DFT results

With DFT-PBEsol, we obtain for the (001) surface of B27 TiSi (5.0 Å slab) an average DOS within approximately ±0.2 eV of the Fermi level of 1.222 states/eV per atom.
Calculations on 1T-TiSe2 with DFT (LDA) yield an average DOS within approximately ±0.2 eV of the Fermi level of 0.332 states/eV per atom and a mean magnitude of the group velocity on the Fermi surface of 4.293 10⁵ m/s.
Calculations on the (010) surface of Ba3Al2Si2 (space group Immm) (5.0 Å slab) with DFT-r2SCAN yield an average DOS within approximately ±0.2 eV of the Fermi level of 0.961 states/eV per atom.
Calculations on the (100) surface of TiNbO4 (space group P-421m) (7.0 Å slab) with DFT-PBE (remark: doubtful) yield an average DOS within approximately ±0.2 eV of the Fermi level of 0.253 states/eV per atom.
With DFT (LDA), we obtain for the (110) surface of CsCl-type IrAl (19.0 Å slab) an average DOS within approximately ±0.2 eV of the Fermi level of 0.240 states/eV per atom.
Calculations on a 2D form of HfVSe4 (space group P2/m) (thickness of 2 layers) with DFT (LDA) yield an average DOS within approximately ±0.2 eV of the Fermi level of 0.567 states/eV per atom, a spin polarisation of the electronic states near the Fermi level of 53.86 % and a highest spin moment of any atom of 0.908 Bohr magnetons.
With DFT-PBE, we obtain for Hf2CO (space group R-3m) an average DOS within approximately ±0.2 eV of the Fermi level of 0.261 states/eV per atom, a mean magnitude of the group velocity on the Fermi surface of 6.839 10⁵ m/s, a Hill shear modulus of 113.1 GPa, a modulus of elasticity (Hill average) of 286.6 GPa, an elastic modulus C11 of 377.1 GPa and an elastic modulus C12 of 137.4 GPa.
With vdW-DF-C09, we obtain for the (10-10) surface of L11 PtCu (space group R-3m) (3.9 Å film) an average DOS within approximately ±0.2 eV of the Fermi level of 0.828 states/eV per atom.
With DFT-PBE, we obtain for the (10-11) surface of Au4Cu (space group R-3m) (5.0 Å slab) an average DOS within approximately ±0.2 eV of the Fermi level of 0.333 states/eV per atom.
Calculations on a (10-10)-oriented film of NiCu2Al3 (approx. thickness: 7 Å, orientation: {211} (parent cubic basis), substitution: Co for outermost Al) with DFT-PBE yield an average DOS within approximately ±0.2 eV of the Fermi level of 0.818 states/eV per atom, a spin polarisation of the electronic states near the Fermi level of -34.66 % and a highest spin moment of any atom of 1.127 Bohr magnetons.
Calculations on the (100) surface of FePtPd2Ni2 (space group C2) (4.3 Å film) with DFT-PBE yield an average DOS within approximately ±0.2 eV of the Fermi level of 1.117 states/eV per atom, a spin polarisation of the electronic states near the Fermi level of -60.69 % and a highest spin moment of any atom of 3.161 Bohr magnetons.
Calculations on a 2D form of VSn2PtS8 (space group P2) (thickness of 2 layers) with PBE+D3(BJ) (remark: doubtful: the cells may differ in a second way, such as a distortion that only some of them made, so their differences needn't come from the stated change) yield an average DOS within approximately ±0.2 eV of the Fermi level of 0.203 states/eV per atom.
With DFT-PBE, we obtain for the (010) surface of Nb3V2N5 (space group Amm2) (21.4 Å film) an average DOS within approximately ±0.2 eV of the Fermi level of 0.304 states/eV per atom.
With AM05, we obtain for the (110) surface of cubic ZrN (6.4 Å slab) an average DOS within approximately ±0.2 eV of the Fermi level of 0.433 states/eV per atom.
With DFT-PBE, we obtain for the (110) surface of B1 TaC (4.8 Å slab) an average DOS within approximately ±0.2 eV of the Fermi level of 0.669 states/eV per atom.
With DFT-PBE, we obtain for a (010)-oriented film of WZrSi2 (about 10 Å thick, orientation given in the ordered crystal's axes, with hafnium in place of the outermost zirconium) an average DOS within approximately ±0.2 eV of the Fermi level of 0.683 states/eV per atom.